compound; space group; system; method; calculated Eg [eV]
HfMo3N4; C2/m; ε_[001] = -2%, uniaxial; vdW-DF-cx; 0.00
RbMg4P3; R-3m; -; DFT (PBEsol); 1.10
Cs4CuAgAs2; C2/m; -; r2SCAN meta-GGA; 1.22
Cu2Al9; P2_1/c; +2.25% shear, axes [010] and [100]; GAM; 0.00
Al5Ga2P6As; R3m; under 3 GPa; HSE06 hybrid DFT; 1.98
BaAg2GeSSe3; Cm; -1.5% uniaxial strain along [100]; HSE06 hybrid DFT; 1.10
TaPt2Pd; Pmmn; under biaxial strain of +0.8% in the (001) plane; MS-B86bl; 0.00
Mg2CoZn3; R-3m; +3.6% shear, axes [11-20] and [1-100]; HISS; 0.00